- BaSr3Ag4 intermetallic in Pm, (100) facet: r2SCAN specific surface energy 0.53 J/m²
- Cu2HfI6 in P21/c, (101) surface: r2SCAN+D4 specific surface energy 0.19 J/m²